Calculated properties

- CuPb₇Sn₂₄Te₃₂ (#160): DFT (r2SCAN) bulk modulus 30 GPa
- ErRh3Zn2 (P-3m1): DFT (r2SCAN) modulus of rigidity 59 GPa, Young modulus 158 GPa